VPb in P213 by r2SCAN+SOC => density of states within about 0.2 eV of the Fermi energy 0.756 states/eV per atom
Pt3TeS3Se2 in P3m1, -3% biaxial strain in the (0001) plane by rev-vdW-DF2 => density of states within about 0.2 eV of the Fermi energy 0.195 states/eV per atom, strain energy per atom 18.51 meV per atom, average in-plane stress (σxx + σyy)/2 (tensile > 0) -4.838 GPa
Ca2Fe2Ge2C in C2/m by PBEsol => density of states within about 0.2 eV of the Fermi energy 0.459 states/eV per atom
B20 RhGe in P213 by r2SCAN+rVV10 => density of states within about 0.2 eV of the Fermi energy 0.249 states/eV per atom
Co in Pm-3n by LDA => density of states within about 0.2 eV of the Fermi energy 1.312 states/eV per atom, DOS spin polarization near EF -74.91 %, largest single-site spin moment (m_max) 1.653 Bohr magnetons; vs observed: Co (phase not stated): ordered moment 1.71 μB (for Co, net of 3d and 4s parts, neutron diffraction)
Cu3AuLi6 in C2 by r2SCAN => density of states within about 0.2 eV of the Fermi energy 0.308 states/eV per atom
CoPt5Zn4 in P4/mmm, (001)-plane biaxial strain: -0.5% by PBEsol => density of states within about 0.2 eV of the Fermi energy 0.434 states/eV per atom, DOS spin polarization near EF -39.04 %, largest single-site spin moment (m_max) 1.988 Bohr magnetons, strain energy per atom 0.465 meV per atom, average in-plane stress (σxx + σyy)/2 (tensile > 0) -1.163 GPa
Ti2S3Te in P3m1, at 6 GPa by r2SCAN+D3(BJ) => density of states within about 0.2 eV of the Fermi energy 0.311 states/eV per atom
KB6 in Pm-3m by HSE06 => density of states within about 0.2 eV of the Fermi energy 0.134 states/eV per atom, VRH shear modulus G 115.2 GPa, modulus of elasticity (Hill average) 271.6 GPa, elastic modulus C11 379.1 GPa, elastic modulus C12 21.37 GPa, elastic modulus C44 85.22 GPa
La6CoSn2 in P-62m by PBEsol => density of states within about 0.2 eV of the Fermi energy 1.266 states/eV per atom, VRH shear modulus G 17.54 GPa, modulus of elasticity (Hill average) 47.14 GPa, elastic modulus C11 75.14 GPa, elastic modulus C12 40.40 GPa, elastic modulus C13 39.69 GPa
ScMnC2 in P4/nmm by PBEsol => density of states within about 0.2 eV of the Fermi energy 0.582 states/eV per atom, DOS spin polarization near EF 6.43 %, VRH shear modulus G 90.05 GPa, modulus of elasticity (Hill average) 235.5 GPa, elastic modulus C11 297.6 GPa, elastic modulus C12 173.8 GPa
Mn2CrGeS6 in R3, +4.5% uniaxial strain along [0001] by SOGGA11 => density of states within about 0.2 eV of the Fermi energy 0.490 states/eV per atom, DOS spin polarization near EF -85.05 %, largest single-site spin moment (m_max) 2.426 Bohr magnetons
Rh2CoPtAl4 in R-3m, (0001)-plane biaxial strain: +1% by PBEsol => density of states within about 0.2 eV of the Fermi energy 0.496 states/eV per atom, DOS spin polarization near EF 19.79 %, largest single-site spin moment (m_max) 0.636 Bohr magnetons, strain energy per atom 3.030 meV per atom, average in-plane stress (σxx + σyy)/2 (tensile > 0) 3.843 GPa
MoPd8 in I4/mmm, +1.5% equibiaxial strain in (001), other strain components zero by PBEsol (remark: doubtful: the average over energy may be far from the value at the Fermi level itself, and can even change the other way) => density of states within about 0.2 eV of the Fermi energy 0.903 states/eV per atom
K4Au4SnGe in C2 by MS-PBEl => density of states within about 0.2 eV of the Fermi energy 0.248 states/eV per atom
HgS in P63/mmc by LDA => density of states within about 0.2 eV of the Fermi energy 0.274 states/eV per atom, Fermi velocity averaged over the Fermi surface 4.220 10⁵ m/s
USiS in P4/nmm by HSE06 => density of states within about 0.2 eV of the Fermi energy 0.211 states/eV per atom, DOS spin polarization near EF 31.57 %, largest single-site spin moment (m_max) 1.873 Bohr magnetons
ReFeGe in P63/mmc by r2SCAN => density of states within about 0.2 eV of the Fermi energy 0.807 states/eV per atom, DOS spin polarization near EF -48.63 %, largest single-site spin moment (m_max) 2.396 Bohr magnetons
HfAgSi2 in P4/nmm, constrained to the HfCuSi2 lattice by BLYP => density of states within about 0.2 eV of the Fermi energy 0.392 states/eV per atom
NbAg3 in Pm-3m by rev-vdW-DF2 => density of states within about 0.2 eV of the Fermi energy 2.146 states/eV per atom, Fermi velocity averaged over the Fermi surface 1.838 10⁵ m/s
SrAuGe3 in I4mm by r2SCAN => density of states within about 0.2 eV of the Fermi energy 0.225 states/eV per atom
beta-WB, +1.6% [010] uniaxial strain by HISS+SOC => density of states within about 0.2 eV of the Fermi energy 0.329 states/eV per atom, Fermi velocity averaged over the Fermi surface 7.659 10⁵ m/s, strain energy per atom 3.079 meV per atom, axial stress under uniaxial loading (tensile positive) 6.096 GPa
WPd8 in I4/mmm by HSE06 => density of states within about 0.2 eV of the Fermi energy 0.400 states/eV per atom
ZrNbSiGe in Pmmm, (100)-plane biaxial strain: +0.5% by r2SCAN => density of states within about 0.2 eV of the Fermi energy 0.536 states/eV per atom, Fermi velocity averaged over the Fermi surface 5.633 10⁵ m/s, strain energy per atom 0.471 meV per atom, average in-plane stress (σxx + σyy)/2 (tensile > 0) 1.007 GPa
Cu2PbTe3 in Imm2, under an applied pressure of 2 GPa by r2SCAN+rVV10+SOC => density of states within about 0.2 eV of the Fermi energy 0.443 states/eV per atom
LuGeSi in Cmcm by v2-sregTM => density of states within about 0.2 eV of the Fermi energy 0.352 states/eV per atom
Al4Pb in P-3m1 by HSE06 => density of states within about 0.2 eV of the Fermi energy 0.354 states/eV per atom
YScAu2Cd2 in P4/mmm, (110)-plane biaxial strain: -1.5% by SCAN => density of states within about 0.2 eV of the Fermi energy 0.423 states/eV per atom
AgCu2Al4 in R-3m, under an applied pressure of 8 GPa by OFR2 => density of states within about 0.2 eV of the Fermi energy 0.267 states/eV per atom
NbC in P-6m2, +1.6% [0001] uniaxial strain, lateral dimensions fixed by PBEsol+SOC => density of states within about 0.2 eV of the Fermi energy 0.855 states/eV per atom, Fermi velocity averaged over the Fermi surface 3.536 10⁵ m/s
GdCoPb5 in P4/mmm, +2% biaxial strain in the (001) plane, other dimensions held by HSE06 => density of states within about 0.2 eV of the Fermi energy 0.483 states/eV per atom, largest single-site spin moment (m_max) 7.224 Bohr magnetons, strain energy per atom 7.106 meV per atom, average in-plane stress (σxx + σyy)/2 (tensile > 0) 1.916 GPa
LiMgIr4Sn4 in Pmm2, (001)-plane biaxial strain: +1.5% by PBEsol => density of states within about 0.2 eV of the Fermi energy 0.445 states/eV per atom, average in-plane stress (σxx + σyy)/2 (tensile > 0) 2.606 GPa